First-principles data

a-Si₄O₅N₂, reaction Si-N + HBr → Si-Br + H-N of one molecule with one Si-N bond, at one 1.62 Å bond picked for a low transition state, with the attacked Si bonded to 4 N, and the leaving N to 2 Si at an angle of 142° to the bond / r2SCAN on r2SCAN+rVV10 geometries (remark: not checked against measurements; a learned potential made the glass) / insertion energy of the intact molecule from the gas phase to a site beside the bond in the empty glass: -0.08 eV
AlN in the P63mc structure containing 6.7×10²⁰ silicon impurities per cubic centimeter on 1.39% of the aluminum lattice positions, periodic array of neutral dopants, at the undoped r2SCAN lattice, site symmetry m, no spin-orbit coupling / LAK on r2SCAN geometries (remark: not checked against measurements; another form is close in energy, and other methods may prefer it) / calculated mean energy of the majority-spin in-gap impurity band above the valence band maximum: 4.25 eV / calculated offset from the valence band maximum to the bottom of the majority-spin in-gap dopant band: 4.17 eV / calculated in-gap IB maximum, E_max − E_v (majority spin): 4.28 eV / occupation of the spin-up (majority) impurity band in the bandgap: 100 % / Si character of the majority-spin in-gap impurity band: 19 % / total projected weight on Si's neighbors of the in-gap impurity states in the majority spin channel: 31 %
amorphous In-Zn mixed oxide with a molar In-to-Zn ratio of 2:1, Zn atom (bonded to 4 O at 1.92 to 2.07 Å), defect-free, quenched sample 3 / LAK on r2SCAN geometries (remark: such values missed their lab check; a learned potential made the glass) / ⁶⁷Zn quadrupole coupling C_Q (eQV_zz/h): 21.5 MHz
Hf diffusion in bulk fcc Rh / DFT (PBEsol) (remark: the same calculation in r2SCAN missed its lab check) / migration energy of the substitutional hafnium–rhodium vacancy complex: 1.96 eV
bare Ir(111), O atom (bonded to C and Ir; one of 3 alike) of intact adsorbed Ir(acac)3, coverage 0.63 per nm² / PBEsol ΔSCF on r2SCAN+rVV10 geometries (remark: not checked against measurements; a charge-transfer final state, so the main line may lie higher) / core-level O 1s binding-energy shift (relative to O bonded to C and Ir in gaseous Ir(acac)3, after adding the adsorbate-free surface's work function): 0.58 eV
ruthenium metal (Ru) [#194], substitutional-interstitial Ta-N pair (Ta on the Ru site), 96-site supercell, 2.05 Å apart, sharing 4 host neighbours, N beside 5 Ru / r2SCAN meta-GGA (remark: not checked against measurements) / E_bind (> 0 attractive, < 0 repulsive): 0.586 eV
F at an interstitial site in a-InGaZnO₄ / HSE06 hybrid DFT (remark: a learned potential made the glass; not checked against measurements; a lower hop is often missed; one hop doesn't show how mobile it is) / SD of the lowest hop barrier over sites, F hopping at charge -1: 0.38 eV
hydroxyl-terminated hexagonal La₂O₃(0001) with a surface OH density of 10.0 nm⁻², F atom (bonded to La of the surface; accepting 2 H bonds from O) of reacted ClF3 (split into ClF2 (on La) and F (on La)), coverage 0.83 per nm² / r2SCAN on r2SCAN+rVV10 geometries (remark: one of several forms of this termination; the surface is metastable, as it has a lower form; other products may be lower) / ground-state q_Bader(F): -0.69 e